{"formula": "bare monoclinic ZrO2(-111)", "case": "ordered monolayer of the thiol C2H6S (R-SH → RS* + H*, R = ethyl, H* on a surface anion)", "xc": "optB88-vdW on rev-vdW-DF2 geometries", "remark": "this kind of calculation missed its lab check; at one density or more, protons moved, so the layer isn't quite the equation's product", "packing density with the lowest energy per molecule (out of 2.25 and 4.51) [molecules/nm²]": 2.25}
{"formula": "Zr in place of Hf at the 180° domain wall on (100) in polar orthorhombic (Pca21) Hf0.5Zr0.5O2", "case": "with the tetragonal pattern kept and the polar layers in register, cations ordered in planes that alternate along c, charge 0, defect at (0, 0, 0) of the non-polar parent's cell, one defect per 51 Å² of wall", "xc": "LDA on r²SCAN+rVV10 geometries", "remark": "not checked against measurements", "size of its energy difference between the two domains [eV]": 0.002}
{"formula": "gaseous SiH3(NEt2)", "case": "name: (diethylamino)silane", "xc": "ωB97M-V without VV10//ωB97X-D3(BJ)", "remark": "not checked against measurements", "mean static electronic polarizability [Å³]": 13.0}
{"formula": "clean copper (111) versus OH-terminated amorphous SiO2 (4.1 OH/nm²)", "case": "initial uptake of pentakis(dimethylamido)tantalum after the inhibitor acetylacetone (enol) (100 Pa; a full layer wherever it stays), p_precursor = 10 Pa", "xc": "transition-state theory on optB88-vdW//r²SCAN+rVV10 (no better than guessing on published processes)", "remark": "r2SCAN+rVV10 missed its lab check on sticking probabilities; first steps on ideal surfaces, not a film's selectivity; one patch of a glass that a learned potential made; the slab has a lower form; this approach missed its lab check on selectivity; uptake on Cu(111) may be too high", "log10 of the uptake rate on Cu(111) over that on SiO2 (150 °C)": 0.0, "log10 of the uptake rate on Cu(111) over that on SiO2 (250 °C)": -0.1, "log10 of the uptake rate on Cu(111) over that on SiO2 (350 °C)": -0.5}
{"formula": "(211) twin boundary in θ-CuAl2", "xc": "RPBE", "remark": "not checked against measurements", "grain boundary energy [J/m²]": 0.264}
{"formula": "bare Ru(0001) surface", "case": "Cl atom (bonded to Si) of intact adsorbed Si(nPr)Cl3, coverage 0.99 × 10¹⁴ cm⁻²", "xc": "RPBE ΔSCF on r²SCAN+rVV10 geometries", "remark": "not checked against measurements; at best metastable, as a reacted form is lower; the hole is probably overscreened in this small cell; a charge-transfer final state, so the main line may lie higher", "core-level Cl 2p3/2 binding-energy shift (relative to Cl bonded to Si in gaseous Si(nPr)Cl3, after adding the adsorbate-free surface's work function) [eV]": -0.64}
{"formula": "monoclinic hafnia", "case": "Ta in an interstitial position (Ta_i), charge +2, spin 1/2, about C1 symmetry, nucleus: O with 1 Ta at 2.10 Å and 3 Hf at 2.13 to 2.21 Å, 2.1 Å from the atom with the most spin", "xc": "DD-PBE0 on HSE06 geometries", "isotropic ¹⁷O hyperfine coupling a [MHz]": -0.80, "axial ¹⁷O hyperfine coupling b (A∥ = a + 2b) [MHz]": -5.42, "quadrupole coupling eQVzz/h of ¹⁷O [MHz]": 2.03, "net spin on the atom (in its Voronoi cell) [electrons]": 0.052}
{"formula": "Er-substituted polar orthorhombic ZrO2 with Er on 12.5% of cation sites and 3.12% of the O sites vacant to compensate it", "case": "fully relaxed, one Zr28Er4O62 SQS, uniform switching through the tetragonal P4_2/nmc structure", "xc": "r²SCAN+rVV10", "remark": "not checked against measurements; a more distorted form of the stress-free polar phase is lower; the reversed state isn't stable", "barrier to reach the tetragonal phase [meV per formula unit]": 6.0}
{"formula": "rutile GeO2", "sg": "P42/mnm", "case": "In on Ge's site, charge -1", "xc": "r²SCAN + T-matrix", "remark": "not checked against measurements; the defect's scattering is probably a little low; a weak resonance can come from the cell's size", "resonant phonon-scattering frequency [THz]": 3.3}
{"formula": "gas-phase reaction Al(CH3)3 → Al(CH2)(CH3) + CH4", "xc": "optB88-vdW//PBE0-D3(BJ)", "remark": "not checked against measurements", "reaction enthalpy at 298 K [kJ/mol]": 242.2}
{"formula": "aqueous-phase oxidation of In(OH)2(H2O)-AsH2 (a model cluster for InAs) with Br2 at the In-As bond", "case": "3 more waters included explicitly, 1 mol dm⁻³ etchant, oxidation proceeds stepwise", "xc": "ωB97M-V/SMD//B3LYP-D4", "remark": "this method missed its lab check; another path, with a much lower barrier, may be taken instead; rough, as its top isn't a saddle; the metal has fewer neighbors than in many solids, so may react far more easily than its film; the metal may hold too few waters; ωB97M-V's barriers on metals are below measured ones", "gas-phase electronic part of the Gibbs energy barrier at 25 °C [kJ/mol]": -152.8, "continuum solvation part of the Gibbs energy barrier at 25 °C [kJ/mol]": 86.5, "zero-point part of the Gibbs energy barrier at 25 °C [kJ/mol]": 14.8, "thermal enthalpy part of the Gibbs energy barrier at 25 °C [kJ/mol]": -5.6, "entropic (-TΔS) part of the Gibbs energy barrier at 25 °C [kJ/mol]": 69.5}
{"formula": "TiN(111) ending in a complete oxygen layer at the would-be nitrogen sites, with every third O atom bonded to H", "case": "reaction O-H* + Hf(NMe2)4 → O-Hf(NMe2)3* + HNMe2 (Hf(NMe2)4 = tetrakis(dimethylamido)hafnium) at a full inhibitor layer of trimethoxy(propyl)silane (bound by Si(nPr)(OMe)3 + H* → SiC5H13O2* + CH4O; 1.8 per nm²), at a gas pressure of 10 Pa, in a 1.62 nm² simulation cell", "xc": "transition-state theory on rev-vdW-DF2//r²SCAN+rVV10", "remark": "not checked against measurements; an unconfirmed saddle; with estimated vibrations", "Arrhenius activation energy of the reaction from the adsorbed state (250 °C) [eV]": 2.72, "log10 of the rate constant of the reaction from the adsorbed state in s⁻¹ (250 °C)": -16.3, "log10 of the reaction probability per collision (250 °C)": -28.8}
{"formula": "wurtzite-type AlN with La substituting 16.7% of the cations in c-axis-oriented columns", "case": "stress: 0, cell: Al40La8N48, polarization reversal path: lowest found without constraints, formula units switched: 48", "xc": "DFT (PBEsol)", "remark": "not checked against measurements", "switching barrier [meV per formula unit]": 81.8}
{"formula": "B3 (zinc blende) GaN substitutionally doped with 8.33 cation% Mg and 8.33 anion% O", "case": "cell and ions relaxed to zero stress, single Ga44Mg4N44O4 SQS cell", "xc": "r²SCAN+rVV10", "mean Bader charge of Ga [e]": 1.66, "mean Bader charge of Mg [e]": 1.70, "mean Bader charge of O [e]": -1.46, "mean Bader charge of N [e]": -1.68}
{"formula": "Mg-Ti co-doped wurtzite GaN with 8.33% Mg and 8.33% Ti on the cation sites", "case": "(0001)-oriented film at -2% biaxial strain, single Ga40Mg4Ti4N48 special quasirandom structure", "xc": "r²SCAN+rVV10", "mean Born effective charge of Ga (perpendicular to c) [e]": 2.64, "mean Born effective charge of Ga (along c) [e]": 2.80, "mean Born effective charge of Mg (perpendicular to c) [e]": 1.86, "mean Born effective charge of Mg (along c) [e]": 2.10, "mean Born effective charge of Ti (perpendicular to c) [e]": 3.52, "mean Born effective charge of Ti (along c) [e]": 3.79}
{"formula": "isolated neutral Tc–Ir atom pair", "case": "unrestricted formalism, lowest electronic state obtained", "xc": "scalar-relativistic ωB97M-V", "remark": "unlike r2SCAN's", "net number of unpaired spins (0.35 Å apart)": 2, "net number of unpaired spins (1.8 Å apart)": 0.00}